Computed values

Task: estimate the r²SCAN+D3 result for amorphous germanium-silicon-arsenic-selenium (18 at.% Ge, 15 at.% Si, 11 at.% As and 56 at.% Se) (remark: a learned potential made the glass).
Answer: computed gap without tail states 1.79 eV

Q: What does r²SCAN+rVV10 give for amorphous Ge42Sb25Te25Se8 (remark: a learned potential made the glass)?
A: The density is 5.634 g/cm³, the Young's modulus is 36.9 GPa, the mean coordination is 3.19, the mean bond length is 2.674 Å and the formation energy is 0.0696 eV/atom.

Q: What does r²SCAN+rVV10 give for amorphous indium-arsenic-selenium (18 at.% In, 22 at.% As and 60 at.% Se) (remark: a learned potential made the glass)?
A: The density is 4.910 g/cm³, the Young's modulus is 22.4 GPa, the mean coordination is 3.08, the mean bond length is 2.594 Å and the formation energy is -0.272 eV/atom.

Task: estimate the r²SCAN+rVV10 result for amorphous Ta15.4Si13.2Ti2.2O69.2 (remark: a learned potential made the glass).
Answer: density 5.170 g/cm³, Young's modulus 80.0 GPa, mean coordination of the cations 4.80, mean bond length 1.819 Å and formation energy -3.00 eV/atom